formula & space group & theory & remark & bulk modulus [GPa] & experiment \\
\hline
WZ InP & - & DFT-r2SCAN & - & 67 & InP (zincblende, F-43m): bulk modulus = 71.1 GPa (300 K, derived from measured elastic constants, ultrasonic wave velocity) \\
AlTiCe$_{2}$O$_{6}$ & R-3, No. 148 & MACE-MPA-0 (machine-learned potential) & doubtful: the cell is unstable against strain in DFT & 179 & - \\
Sn$_{2}$Zn$_{2}$LaBa & P-3m1, No. 164 & DFT-HSE06 & - & 48 & - \\
Al$_{4}$CuCo & R-3m, No. 166 & MACE-MPA-0 (machine-learned potential) & - & 98 & - \\
MoLiCl$_{6}$ & R-3, No. 148 & PET-OMat-S (machine-learned potential) & - & 12 & - \\
Zr$_{3}$Si$_{3}$N$_{8}$ & R-3m, No. 166 & PET-OMat-S (machine-learned potential) & - & 210 & - \\
La6LuScO2 & Fm-3m & MACE-MPA-0 (machine-learned potential) & - & 54 & - \\
Ga$_{2}$NbZr$_{3}$N$_{2}$ & P3m1, No. 156 & DFT-PBEsol & - & 164 & - \\